Simulation summary

Q: What does DFT-PBEsol give for a HfNiGeSi(100) slab in #31 (d_slab = 5.8 Å)?
A: The electron work function is 4.3 eV.

Task: estimate the RPBE result for the (11-20) face of MoTiC2 (molybdenum titanium carbide) in #187 (d_slab = 5.4 Å) (remark: doubtful: the cells may differ in a second way, such as a distortion that only some of them made, so their differences needn't come from the stated change).
Answer: electron work function 3.9 eV

Q: What does PW91 give for the (100) surface of FeB-type TiSi in Pnma (9.7 Å film)?
A: The electron work function is 2.7 eV.

Q: What does DFT-PBEsol give for the (010) face of MgCdZn2O4 (magnesium cadmium zinc oxide) in #38 (d_slab = 3.9 Å)?
A: The electron work function is 5.7 eV.

Task: estimate the WC result for the (001) face of IrGe (iridium germanide) in #62 (d_slab = 12.5 Å).
Answer: electron work function 4.7 eV

Task: estimate the optB88-vdW result for a TeSe(110) slab in #123 (d_slab = 8.6 Å).
Answer: electron work function 4.9 eV

Q: What does DFT-PBEsol give for the (010) surface of FePdNi in Imm2 (7.0 Å film)?
A: The electron work function is 4.6 eV.

Q: What does DFT-r2SCAN give for the (10-10) face of W-Mo compound WMo2 in #164 (d_slab = 7.7 Å)?
A: The electron work function is 4.2 eV.